DFT results

DFT-PBEsol predicts that V3W5 [Im-3m] (+1.2% uniaxial strain along [111]) has a calculated band gap of 0.0 eV.
DFT-HSE06 predicts that Ca2BaNP [No. 123] has a calculated band gap of 0.5 eV.
r2SCAN50 gives Al3Ga5AsSb7 [No. 25] a calculated band gap of 2.8 eV.
r2SCAN+D3(BJ) gives TaS2 [No. 187] (in the TaSe2 lattice) a calculated band gap of 0.0 eV.
DFT-HSE06 predicts that Ge5S2SeTe2 [C2/m] has a calculated band gap of 0.5 eV.
DFT-r2SCAN predicts that PdCo2GeSi2 [No. 123] has a calculated band gap of 0.0 eV.
DFT-PBEsol gives NiCr3 [No. 223] ((001)-plane biaxial strain: +1%) a calculated band gap of 0.0 eV.
Experiment gives unstrained Pb3O4 (red lead, P42/mbc) a band gap of 2.14 eV. optB88-vdW predicts that Pb3O4 [No. 55] ((001)-plane biaxial strain: -1%) has a calculated band gap of 1.2 eV.
DFT-HSE06 gives BaSbH [No. 1] (+3% biaxial (010) strain at constant perpendicular cell length) a calculated band gap of 1.0 eV.
DFT-PBEsol gives Al4MgCa [No. 216] a calculated band gap of 0.0 eV.
evGW0@r2SCAN gives GaYN2 [No. 166] a calculated band gap of 2.2 eV.
PBEsol+SOC gives Pt3PdSi8 [No. 221] a calculated band gap of 0.0 eV.
DFT-r2SCAN predicts that Ga5InB2P8 [No. 160] (uniaxial strain ∥ [0001]: +1.6%) has a calculated band gap of 0.3 eV.
DFT-HSE06 predicts that Pd4W3V5 [No. 107] (I4mm chemical order, 33% hetero-pairs) has a calculated band gap of 0.0 eV.
rVV10 gives C4H5N3O2 [P1] (+3% uniaxial strain along [100], other dimensions held) a calculated band gap of 2.1 eV.
DFT (LDA) gives ordered CdSe0.75Te0.25 [No. 8] ((100)-plane biaxial strain: +1.2%) (remark: doubtful: the gap is so narrow that the bands may be crossed or inverted) a calculated band gap of 0.1 eV.